1. bare TiN(100) surface, reaction [C6H5S]* + Mo(CO)6 → [C6H5S]Mo(CO)5* + CO at a full inhibitor layer of benzenethiol (bound by PhSH → C6H5S* + ½ H2; 2.8 per nm²), 1.78 nm² cell, gas at 10 Pa: transition-state theory on rev-vdW-DF2//r2SCAN+rVV10 (remark: not checked against measurements; an unconfirmed saddle; with estimated vibrations) log10 of the reverse rate constant in s⁻¹ at 250 °C 6.7, log10 of the reaction probability at 250 °C -14.0